formula; symmetry; method; result
Ga₈Pd₃Tb₃; Imm2, #44; DFT-r2SCAN; formation energy from the elements -0.8 eV atom⁻¹
Cu₂S₃; C2, #5; r2SCAN+rVV10; net spin moment 0.0 μ_B/atom